We ran HSE06 on r2SCAN geometries on an H atom (neighbours Ga at 1.59 Å (which has 3 O), In at 2.25 Å (4 O); nearest O at 2.66 and 2.77 Å) at an O vacancy holding one H (charge 0; as H on metal; the missing O was bonded to 2 In and 1 Ga; nearest metals Ga at 1.6 Å, In at 2.3 Å, In at 3.2 Å, Ga at 3.3 Å and In at 3.6 Å) in low-density non-crystalline InGaZnO4 (mass density 4.75 g/cm³) (remark: not checked against measurements; a learned potential made the glass; this form is never the stable one in HSE06) and found that its isotropic ¹H hyperfine coupling is 5.9 MHz, its principal ¹H hyperfine value (smallest in size) is 4.6 MHz, its principal ¹H hyperfine value (middle in size) is 5.4 MHz and its principal ¹H hyperfine value (largest in size) is 7.9 MHz.